Calculated properties

Crystal  Space group  System  Method  Result
CaGeN  P4/nmm  -  r2SCAN+rVV10  smallest eigenvalue of the plasma frequency tensor 1.72 eV; solar absorptance of a flat surface 40 %; visible light transmittance of a 20 nm thick film 60 %
LiTiIn4  Pmmm  wavelength: 300, thickness: 10  DFT (r2SCAN)  smallest eigenvalue of the plasma frequency tensor 2.43 eV; reflectivity R(λ = 300 nm) 69 %; −ε1/ε2 at 300 nm 1.20; L* value 86; a* value -1; CIELAB yellow-blue coordinate b* -1